DFT results

According to DD-r2SCANH, monoclinic In$_{2}$PbCl$_{2}$Br$_{2}$ in #12 (-2.4% equibiaxial strain in (001)) has a calculated band gap E$_{g}$ of 2.90 eV.
At the DFT (r2SCAN) level, FeCo2Pt5 in Cm shows a net spin moment of 1.18 μB per atom.